DFT results

* gas-phase oxidative-addition intermediate (reactants Ir(CH2CHCH2)(CO)2 + H2, product IrH2(CH2CHCH2)(CO)2), singlet, with both the old and the new bonds: r2SCAN-D4//ωB97X-D3(BJ) (remark: not checked against measurements) enthalpy at 298 K with respect to the infinitely separated reactants 24.6 kJ/mol
* intermediate in the gas-phase ligand-exchange reaction WO2Cl2 + BH3 → WH(O)2Cl + BH2Cl, singlet, whose only reacting bonds are the old W-Cl and the new W-H, off the path: ωB97M-V//ωB97X-D3(BJ) (remark: not checked against measurements) enthalpy at 298 K with respect to the infinitely separated reactants -99.4 kJ/mol
* reactant complex for MoOCl4 + cyclo[OSiH2OSiH2] → MoO(OSiH2OSiH2Cl)Cl3 in the gas phase, singlet; second reactant: a molecular model of a siloxane ring of two Si; surface modeled: silica: PBE0-D3(BJ)//ωB97X-D3(BJ) (remark: not checked against measurements) enthalpy at 298 K with respect to the infinitely separated reactants -73.7 kJ/mol
* product-side complex along the gas-phase abstraction path from MoBr4 + SiH3 to MoBr3 + SiH3Br, quartet: PW6B95-D3(BJ)//ωB97X-D3(BJ) (remark: not checked against measurements) enthalpy at 298 K with respect to the infinitely separated reactants -126.4 kJ/mol
* an intermediate of the gas-phase abstraction NiCl2 + SiH3 → NiCl + SiH3Cl, doublet, with both the old and the new bonds: r2SCAN-D4//ωB97X-D3(BJ) (remark: not checked against measurements) enthalpy at 298 K with respect to the infinitely separated reactants -161.6 kJ/mol
* an intermediate of the gas-phase ligand exchange NbI5 + AlCl3 → NbClI4 + AlCl2I, singlet, with both the old and the new bonds: ωB97M-V//ωB97X-D3(BJ) (remark: not checked against measurements) enthalpy at 298 K with respect to the infinitely separated reactants -88.8 kJ/mol
* pre-reactive complex of the abstraction Zn(C2H5)2 + OH → Zn(CH3CH)(C2H5) + H2O in the gas phase, doublet: r2SCAN-D4//ωB97X-D3(BJ) (remark: not checked against measurements) enthalpy at 298 K with respect to the infinitely separated reactants -189.1 kJ/mol
* pre-reactive complex of the abstraction WCl5 + CH3 → WCl4 + CH3Cl in the gas phase, triplet: PW6B95-D3(BJ)//ωB97X-D3(BJ) (remark: not checked against measurements; strong spin-orbit coupling is left out) enthalpy at 298 K with respect to the infinitely separated reactants -23.8 kJ/mol
* intermediate in the gas-phase ligand-exchange reaction AlF3 + BCl3 → AlClF2 + BCl2F, singlet, with both the old and the new bonds: PW6B95-D3(BJ)//ωB97X-D3(BJ) (remark: not checked against measurements) enthalpy at 298 K with respect to the infinitely separated reactants -69.0 kJ/mol
* reactant complex of the gas-phase protolysis Ru(EtCp)(dmpd) + HCl → Ru(EtCp)Cl + Hdmpd, singlet; Hdmpd: 2,4-dimethyl-1,3-pentadiene, dmpd: 2,4-dimethylpentadienyl: PBE0-D3(BJ)//ωB97X-D3(BJ) (remark: not checked against measurements) enthalpy at 298 K with respect to the infinitely separated reactants -36.1 kJ/mol
* reactant complex of the gas-phase protolysis Ir(acac)(CO)2 + HN(CH3)2 → Ir(N(CH3)2)(CO)2 + Hacac, singlet; Hacac: acetylacetone (enol), acac: acetylacetonate: ωB97M-V//ωB97X-D3(BJ) (remark: not checked against measurements) enthalpy at 298 K with respect to the infinitely separated reactants -17.5 kJ/mol
* product complex of the gas-phase ligand exchange Rh(acac)(cod) + Si2H6 → RhH(cod) + CH3C(O)CHC(CH3)OSiH2SiH3, singlet; acac: acetylacetonate, cod: 1,5-cyclooctadiene: r2SCAN-D4//ωB97X-D3(BJ) (remark: not checked against measurements) enthalpy at 298 K with respect to the infinitely separated reactants -27.5 kJ/mol
* reactant complex (RC) of the protolysis WCl5(g) + CH3OH(g) → W(CH3O)Cl4(g) + HCl(g), doublet: PBE0-D3(BJ)//ωB97X-D3(BJ) (remark: not checked against measurements; strong spin-orbit coupling is left out) enthalpy at 298 K with respect to the infinitely separated reactants -76.9 kJ/mol
* the reactant complex of the gas-phase abstraction Ru(cymene)(chd) + H → Ru(cyclo[C(CH(CH3)2)CHCHC(CH2)CHCH])(chd) + H2, doublet; chd: 1,3-cyclohexadiene, cymene: p-cymene: PW6B95-D3(BJ)//ωB97X-D3(BJ) (remark: not checked against measurements) enthalpy at 298 K with respect to the infinitely separated reactants -1.1 kJ/mol
* reactant complex for Al(CH3)3 + cyclo[OSiH2OSiH2OSiH2] → Al(OSiH2OSiH2OSiH2CH3)(CH3)2 in the gas phase, singlet; second reactant: a molecular model of a siloxane ring of three Si; surface modeled: silica: r2SCAN-D4//ωB97X-D3(BJ) (remark: not checked against measurements) enthalpy at 298 K with respect to the infinitely separated reactants -57.8 kJ/mol
* the product complex of the gas-phase ligand exchange Al(CH3)2Cl + Al(C2H5)3 → Al(C2H5)(CH3)Cl + Al(C2H5)2(CH3), singlet: PBE0-D3(BJ)//ωB97X-D3(BJ) (remark: not checked against measurements) enthalpy at 298 K with respect to the infinitely separated reactants -111.6 kJ/mol